Computed values

According to DFT (r2SCAN), TlPuSbO6 in Cm, No. 8 has a density of states effective mass for electrons of 7.9 m_0, a CB effective density of states at 300 K of 5.6e+20 cm⁻³, a splitting between the lowest CB and the next like-spin CB of 0.00 eV, an E_CBM(opposite spin) − E_CBM of 0.52 eV, a mh* of 13 m_0 and a density of states effective mass of holes of 6.7 m_0.